{"compound": "Ag3Cu5", "space_group": "Cmmm", "method": "DFT (r2SCAN)", "density of states within about 0.4 eV of the Fermi energy [states/eV per atom]": 0.282, "frequency of the highest optical mode at Γ in the computed cell [cm⁻¹]": 214.2}
{"compound": "Au9Pt2Ni", "space_group": "C2/m, no. 12", "system": "+3% (001) biaxial strain", "method": "hybrid DFT (HSE06)", "density of states within about 0.4 eV of the Fermi energy [states/eV per atom]": 0.369, "total energy per atom referenced to zero strain [meV/atom]": 15.06, "direction-averaged in-plane stress σip (positive for tension) [GPa]": 4.569}
{"compound": "Pt2SOTe2", "space_group": "Cm", "method": "DFT (LDA)", "density of states within about 0.4 eV of the Fermi energy [states/eV per atom]": 0.297}
{"compound": "AlTa2ZrC2", "space_group": "P6_3/mmc, no. 194", "method": "hybrid DFT (HSE06)", "density of states within about 0.4 eV of the Fermi energy [states/eV per atom]": 0.232}
{"compound": "Au2CdPd", "space_group": "F222, no. 22", "method": "r2SCAN+SOC", "density of states within about 0.4 eV of the Fermi energy [states/eV per atom]": 0.264, "mixing enthalpy with respect to I4/mmm PdAu3 and I4/mmm PdCd3 [meV/atom]": -128.8}
{"compound": "ordered AgBr0.5I1.5", "space_group": "Pm, no. 6", "method": "r2SCAN+D3(BJ)", "density of states within about 0.4 eV of the Fermi energy [states/eV per atom]": 0.547, "frequency of the highest optical mode at Γ in the computed cell [cm⁻¹]": 167.4}
{"compound": "AgPd8", "space_group": "I4/mmm, no. 139", "method": "WC", "density of states within about 0.4 eV of the Fermi energy [states/eV per atom]": 1.656}
{"compound": "Ta5WC6", "space_group": "C222, no. 21", "method": "DFT (PBEsol)", "density of states within about 0.4 eV of the Fermi energy [states/eV per atom]": 0.402, "Hill-averaged shear modulus GH [GPa]": 75.06, "aggregate Young's modulus Y (VRH) [GPa]": 204.2, "Voigt-Reuss-Hill Poisson ratio ν_VRH": 0.360, "longitudinal wave speed cL in a polycrystal [km s⁻¹]": 5.388, "isotropic aggregate VS [km s⁻¹]": 2.516}
{"compound": "PdNi5B6", "space_group": "Cm, no. 8", "method": "DFT (LDA)", "density of states within about 0.4 eV of the Fermi energy [states/eV per atom]": 0.317}
{"compound": "ZrSc3Fe2Pd2", "space_group": "I4mm", "method": "DFT (r2SCAN)", "density of states within about 0.4 eV of the Fermi energy [states/eV per atom]": 0.473, "frequency of the highest optical mode at Γ in the computed cell [cm⁻¹]": 296.2, "mixing enthalpy with respect to P4/mmm Zr2FePd and P4/mmm Sc2FePd [meV/atom]": 3.876}
{"compound": "Al3IrFe2", "space_group": "P4/mmm, no. 123", "method": "rev-vdW-DF2", "density of states within about 0.4 eV of the Fermi energy [states/eV per atom]": 0.769, "spin polarization ratio near the Fermi energy [%]": -45.17, "largest atomic spin magnetic moment [Bohr magnetons]": 0.562}
{"compound": "WCr3Sb8", "space_group": "P422, no. 89", "system": "(110) in-plane biaxial strain of -3.6%, no out-of-plane cell relaxation", "method": "DFT (LDA)", "density of states within about 0.4 eV of the Fermi energy [states/eV per atom]": 0.708, "spin polarization ratio near the Fermi energy [%]": 22.09, "largest atomic spin magnetic moment [Bohr magnetons]": 2.599}